Calculations on an O atom (bonded to 2 In and 1 Zn; 3.02 Å from the defect) at an O vacancy holding two H (charge 0; as two H on metals; the missing O was bonded to 3 In; nearest metals In at 1.7 Å, In at 2.3 Å, In at 2.3 Å, In at 3.1 Å and In at 3.6 Å) in amorphous InGaZnO_x (In/Ga/Zn molar ratio 10/1/1) with DFT (r2SCAN) (remark: such values missed their lab check; a learned potential made the glass) yield a C_Q(¹⁷O) of 4.62 MHz and a quadrupole asymmetry parameter η of 0.67.
Calculations on gas-phase ligand exchange between SiH₂Cl₂ and AlH₃ to form SiH₃Cl and AlH₂Cl with transition-state theory with Eckart tunneling on ωB97M-V//ωB97X-D3(BJ) (remark: not checked against measurements; overstated, as the saddle lies below the reactants) yield a decadic logarithm of the reaction rate constant in cm³ per molecule per second at 100 °C in the high-pressure limit of -14.1, a decadic logarithm of the reaction rate constant in cm³ per molecule per second at 200 °C in the high-pressure limit of -13.9, a decadic logarithm of the reaction rate constant in cm³ per molecule per second at 300 °C in the high-pressure limit of -13.8 and a decadic logarithm of the reaction rate constant in cm³ per molecule per second at 400 °C in the high-pressure limit of -13.6.